Calculated properties

ruthenium thermal ALD on Ru(10-11), metal precursor dicarbonyl(cyclopentadienyl)(ethyl)ruthenium(II), co-reactant HCOOH, doses: 10 Pa for 2 s then 100 Pa for 10 s, with 5 s purges by a mean-field microkinetic model on RPBE//rev-vdW-DF2 (worse than guessing on published processes) (remark: this model missed its lab check; the model has no sink for the precursor's carbon, so any that stays limits growth) => lowest temperature of the ALD window (scanned from 50 to 400 °C) 300 °C